Calculated properties

G0W0@ωB97X-D3(BJ)//ωB97X-D3(BJ) gives gaseous SiH3Br (name: bromosilane) (remark: not checked against measurements) an ionization energy of occupied level 5, counted from the highest, degenerate levels grouped of 24.5 eV. G0W0@ωB97X-D3(BJ)//ωB97X-D3(BJ) gives gaseous B(SH) (name: (sulfanyl)boron) (remark: not checked against measurements) an ionization energy of occupied level 5, counted from the highest, degenerate levels grouped of 24.2 eV.